compound, case, method, remark, result
Ni(Me-amd)2 adsorbed on Ni/Si-terminated NiSi(010) (axes b < a < c), "Me-amd: N,N'-dimethylacetamidinate", rev-vdW-DF2, "the surface itself rearranges; some starts fell apart, so it may be short-lived", "adsorption-induced change in zero-point energy 0.11 eV; Bader net charge Q_ads -1.24 e; ΔWF on adsorption, 1.73 nm² per adsorbate -1.54 eV; ω_max of the adsorbate (harmonic) 3074 cm⁻¹"
CH2CHNCCH2 adsorbed on Co/Si-terminated CoSi2(110), -, rev-vdW-DF2, the surface itself rearranges, "adsorption-induced change in zero-point energy 0.1 eV; Bader net charge Q_ads -2.37 e; ΔWF on adsorption, 1.21 nm² per adsorbate -0.54 eV; ω_max of the adsorbate (harmonic) 3033 cm⁻¹"
CH3CH2CH2CH3 adsorbed on Rh(100), -, rev-vdW-DF2, -, "adsorption-induced change in zero-point energy -0.06 eV; Bader net charge Q_ads -0.01 e; ΔWF on adsorption, 1.16 nm² per adsorbate -0.50 eV; ω_max of the adsorbate (harmonic) 2999 cm⁻¹"
CF4 adsorbed on the Ir (100) facet, -, rev-vdW-DF2, -, "adsorption-induced change in zero-point energy 0.02 eV; Bader net charge Q_ads -0.03 e; ΔWF on adsorption, 1.19 nm² per adsorbate -0.06 eV; ω_max of the adsorbate (harmonic) 1187 cm⁻¹"
HCHO adsorbed on Al-terminated D023-ZrAl3(110), -, rev-vdW-DF2, -, "adsorption-induced change in zero-point energy 0.07 eV; Bader net charge Q_ads -1.48 e; ΔWF on adsorption, 1.47 nm² per adsorbate 0.30 eV; ω_max of the adsorbate (harmonic) 2905 cm⁻¹"